Q: What does rev-vdW-DF2 give for F2 adsorbed on bare Ni(111) (coverage 1.20 per nm², reacted: split into 2 × F (on Ni), 1 F-F bond opened)?
A: The d_min(F_ads-Ni_surf) is 1.99 Å.